First-principles data

SnS in P6₃mc, at 1.5 GPa | DFT-PBEsol | ΔH relative to the NaCl-type structure 207.8 meV per atom
InSb in P6₃/mmc, at 1 GPa | MACE-MPA-0 (machine-learned potential) | ΔH relative to the NaCl-type structure 24.55 meV per atom
GeSe in F-43m, at 2 GPa | SCAN (remark: doubtful: it includes the strain energy of another functional's geometry) | ΔH relative to the NaCl-type structure 392.3 meV per atom